Simulation summary

When a neutral La vacancy in Ba$_{2}$LaNbO$_{6}$ [I4/m] (periodic cell with 40 atoms) is calculated with DFT-r2SCAN, the total magnetic moment per cell is 3 Bohr magnetons and the maximum spin magnetic moment on a single atom is 0.481 Bohr magnetons. We ran mBEEF on a substitutional O impurity at the Cl site (3-fold site) in alpha-Y$_{2}$NCl$_{3}$ (substitution level 1/12) and found that its total magnetic moment per cell is 1 Bohr magnetons and its maximum spin magnetic moment on a single atom is 0.573 Bohr magnetons. We ran DFT-PBEsol on a substitutional C impurity at the N site (next to 1 Ge and 3 Si) in ZrGe$_{2}$Si$_{3}$N$_{8}$ [Imm2] (substitution level 1/16) and found that its total magnetic moment per cell is 0.973 Bohr magnetons and its maximum spin magnetic moment on a single atom is 0.243 Bohr magnetons. When Sb substituting for O in Si2N2O [Cmc21] (25% Sb) is calculated with DFT-PBEsol, the total magnetic moment per cell is 1 Bohr magnetons and the maximum spin magnetic moment on a single atom is 0.312 Bohr magnetons. We ran DFT-PBEsol on a substitutional S impurity at the O site (site 1 of 3) in Ba$_{2}$CuSi$_{2}$O$_{7}$ [P$\bar{4}$2$_{1}$m] (substitution level 1/28) and found that its total magnetic moment per cell is 4 Bohr magnetons and its maximum spin magnetic moment on a single atom is 0.606 Bohr magnetons. When a neutral S-on-Pb antisite defect (site 4 of 4) in Pb$_{7}$SnS$_{8}$ [P4/mmm] (periodic cell with 32 atoms) is calculated with AM05 (remark: doubtful: the moment doesn't fit the electron count, so bands are partly filled on this k-mesh), the total magnetic moment per cell is 1.734 Bohr magnetons and the maximum spin magnetic moment on a single atom is 0.649 Bohr magnetons. We ran DFT-r2SCAN on a substitutional Ni impurity at the Cu site in Cu$_{2}$ZnSiS$_{2}$Se$_{2}$ [C2] (substitution level 1/8) and found that its total magnetic moment per cell is 1.001 Bohr magnetons and its maximum spin magnetic moment on a single atom is 0.797 Bohr magnetons. We ran DFT-r2SCAN on a substitutional Ru impurity at the Ir site in IrNi$_{7}$ [Fm$\bar{3}$m] (substitution level 1/4) (remark: doubtful) and found that its total magnetic moment per cell is 25.17 Bohr magnetons.